Calculated properties

compound  symmetry  case  theory  remark  result
bare Cu(111) slab  -  one impact of a neutral 50 eV Ar atom, at normal incidence, aiming point 0.1 Å from the highest Cu atom, line of incidence 0.10 Å from surface Cu and 1.36 Å from Cu at a depth of 2.1 Å, substrate at 0 K, depths relative to the highest substrate atom, positive into the substrate  r2SCAN molecular dynamics  one trajectory, not a mean  ΔE_pot at 501.3 fs 11.59 eV
a-GaZnO (Ga:Zn = 1:5)  -  O atom (bonded to 3 Zn; to 4 Zn without the defect; 3.25 Å from the defect) at interstitial H (charge +1; as a hydroxyl; nearest metals Zn at 2.4 Å, Ga at 2.5 Å, Zn at 2.6 Å, Zn at 2.6 Å and Zn at 2.8 Å)  LAK on r2SCAN geometries  such values missed their lab check; a learned potential made the glass; includes a lasting rearrangement of the glass  nuclear quadrupole coupling constant C_Q of ¹⁷O 3.81 MHz
wurtzite AlN  -  point defect Pt_Al, spin-polarized, total moment 3 μB at charge state 0 and 2 μB at charge state -1  r2SCAN + one-dimensional multiphonon theory with HSE06 coupling  from an extrapolated curve; other routes probably dominate; such values missed their lab check badly, and real capture can be far faster  σ_n (direct multiphonon, 300 K, q = 0) 1.3e-24 cm²
Si0.5Ge0.5(100)-2×1 with one H saturating the dangling bond of each dimer atom  -  etch step (*Ge)2(*SiH)Ge• + FNO(g) → (*Ge)2(*SiH)GeF + NO(g) (the dangling bond taking F from FNO), simulation cell of 1.22 nm²  r2SCAN+rVV10  this method missed its lab check on barriers; no saddle was found; one random arrangement of the alloy; semilocal DFT tends to lower or remove radicals' barriers; the barrier from the intact adsorbed state is unknown  kinetic barrier from the starting point of the reaction pathway 0.00 eV
α-Al2O3  R-3c  Se on O's site, charge +1, spin 1/2, about C2 symmetry, nucleus: Se with 4 Al at 2.18 to 2.33 Å, part of the defect and with the most spin  DD-PBE0 on HSE06 geometries  this charge is never the stable one; the isotropic part lacks core polarization  isotropic part of the ⁷⁷Se hyperfine interaction 23.6 MHz; anisotropic ⁷⁷Se hyperfine coupling constant b (A∥ = a + 2b) 396 MHz
amorphous In-Ga-Zn oxide (In:Ga:Zn = 2:1:3)  -  O atom (neighbours Zn at 1.93 Å (which has 4 O), Zn at 1.95 Å (5 O), In at 2.05 Å (5 O)), defect-free, quenched sample 4, 1 eV broadening, energy scale calibrated to ZnO's measured peak  r2SCAN with half a core hole  such values missed their lab check; a learned potential made the glass  O K-edge absorption onset at a cross section of 0.25 Mb 531.29 eV; intensity-weighted mean energy of the O K-edge absorption (528–548 eV) 538.40 eV; photon energy of the 1st of 3 absorption maxima at the oxygen K edge 534.6 eV; O K-edge XAS peak position (peak 2 of 3) 536.8 eV; O K-edge absorption peak energy (3rd of 3 peaks) 539.7 eV
extra manganese atom in CH2-bridged organosilicate glass (SiCOH) with a CH2 bridge fraction of 0.25  -  charge q = +1, E_F − E_VBM = E_g/2, mean of the per-cell minimum-energy sites  DD-PBE0 on r2SCAN geometries  not checked against measurements; the glass is a bond-switching model  incorporation energy relative to an isolated Mn atom -0.74 eV
amorphous Si2N2O with 1.7 NH2, 3.4 OH and 3.4 NH per nm²  -  etch step (*N)(*O)2SiF + HCl(g) → (*N)(*O)SiClF + *OH (HCl breaking the Si-O back bond), at the Si that starts bonded to F at 1.59, O at 1.62, O at 1.62 and N at 1.70 Å, whose 1.62 Å bond breaks, 1.18 nm² cell  rev-vdW-DF2//r2SCAN+rVV10  not checked against measurements; its edge-sharing tetrahedra may be unusually reactive; one patch of a glass that a learned potential made; one site of one small amorphous model; the surface is metastable, as it has a lower form  E(product) − E(separated reactants) 0.17 eV
interstitial O at the 180° domain wall on (100) in polar orthorhombic (Pca21) Hf0.5Zr0.5O2  -  tetragonal distortion reversed and polar layers not offset, cation ordering in planes alternating along c, charge -2, defect at fractional (0, 0, 0.5) of the non-polar parent cell, one defect per 51 Å² of wall, wall migrating with O moving across the cation plane  PBEsol on r2SCAN+rVV10 geometries  not checked against measurements; the extra O can hold its layer partly reversed; the wall slides freely from some places; a well on the path isn't counted; uncorrected for its images' field, which can attract the wall  largest overall uphill energy for the domain wall to get past the defect, easier of the two directions 0.498 eV; ΔE_barrier for the DW to pass the defect, overall, harder direction 0.539 eV
N-terminated rock-salt TaN(111) / C54 TiSi2(001) junction  -  named from the bottom of the stack upward, surface meshes matched 7:3, strained up to 0.3% to fit, 18° angle between close-packed rows of adjacent crystals, a and c taken as the shortest and longest axes  PBEsol + Landauer transport  the same calculation in r2SCAN missed its lab check on sharp joins of pure metals; an idealized interface; a layer is distorted or partly rebuilt  specific resistance 2.35 fΩ m²; mean electron reflection probability, upper TiSi2 side 48.2 %; Landauer conductance per unit cross-sectional area 0.2797 ×10¹⁵ S/m²
bare ZrN(100) surface  -  ordered monolayer of the phosphonic acid C18H39O3P (R-PO(OH)2 → RPO3H* + ½ H2, R = octadecyl), molecular coverage 3.18 nm⁻², 1 per periodic cell  optB88-vdW on rev-vdW-DF2 geometries  this kind of calculation missed its lab check; such changes were mostly too negative; noisy by about 0.05 eV  Φ_coated − Φ_uncoated 0.19 eV
Ti(OiPr)4 adsorbed on hydroxylated bixbyite In2O3(111), with 3.4 bridging OH per nm²  -  non-dissociative adsorption, θ = 0.56 nm⁻²  r2SCAN+rVV10  -  slab deformation energy 0.51 eV; adsorbate contribution to the deformation energy 0.92 eV; interaction energy (E_int) of the distorted fragments, adsorbate and surface -3.99 eV; ΔE_c,nl on adsorption (nonlocal dispersion term) -1.09 eV